Simulation summary

Crystal, Case, Theory, Remark, Smallest-magnitude ¹¹B A-tensor principal component [MHz], Intermediate-magnitude principal value of A(¹¹B) [MHz], ¹¹B principal hyperfine component Azz (largest in magnitude) [MHz], Core spin-polarisation contribution to the ¹¹B Fermi contact term [MHz]
c-BN, "Si–C defect pair (Si_B–C_B), charge +1, spin 1/2, about Cs symmetry, nucleus: B with 4 N at 1.55 to 1.60 Å, 2.57 Å from the atom with the most spin, mean of 2 alike", HSE, this charge is never the stable one; in a test radical the isotropic part was over 25% off the all-electron value, 3.21, 3.93, 7.22, -0.80